Computed values

Q: What does r2SCAN give for MoNi$_4$Rh (space group C2/m)?
A: The N(E$_F$) is 0.93 per eV per atom.